First-principles data

According to DFT-r2SCAN, Rb2SeBr4 [I4/mmm] has a formation energy from the elements of -1.32 eV atom⁻¹.
At the DFT-HSE06 level, MgNbIrZn [#216] shows a formation energy from the elements of -0.42 eV atom⁻¹.
According to LAK, Nb$_{3}$VSn$_{2}$ [#38] (remark: doubtful: it includes the strain energy of another functional's geometry) has a formation energy from the elements of -0.07 eV atom⁻¹.
According to DFT (LDA), CsScGeBr3Cl3 [P1] (remark: doubtful: it includes the strain energy of another functional's geometry) has a formation energy from the elements of -1.75 eV atom⁻¹.
At the DFT (LDA) level, Ga$_{2}$Al$_{5}$P$_{4}$Sb$_{3}$ [#160] (remark: doubtful: it includes the strain energy of another functional's geometry) shows a formation energy from the elements of -0.33 eV atom⁻¹.
According to DFT (LDA), AgZn$_{2}$AlSe$_{4}$ [#121] has a formation energy from the elements of -0.61 eV atom⁻¹.
According to DFT-r2SCAN, K$_{2}$CdSiO$_{4}$ [#82] has a formation energy from the elements of -2.21 eV atom⁻¹.
According to PET-OMAD-S (machine-learned potential), Mg$_{2}$Zn$_{2}$STe$_{2}$Se [#6] has a formation energy from the elements of -0.76 eV atom⁻¹.
At the DFT-r2SCAN level, ZnSn [#221] shows a formation energy from the elements of 0.29 eV atom⁻¹.
According to PET-OMat-S (machine-learned potential), SrCaCuGa [#38] has a formation energy from the elements of -0.25 eV atom⁻¹.
At the DFT-HSE06 level, Ga$_{2}$AlAsSb$_{2}$ [#156] (remark: doubtful: it includes the strain energy of another functional's geometry) shows a formation energy from the elements of -0.31 eV atom⁻¹.
According to HSE06+D3(BJ), Hf$_{3}$SSe$_{3}$Te$_{2}$ [#156] has a formation energy from the elements of -1.39 eV atom⁻¹.